First-principles data

## InB4P5 [Imm2, orthorhombic], Cd_In, 1 of 5 replaced
r2SCAN results
energy of substitution: -0.20 eV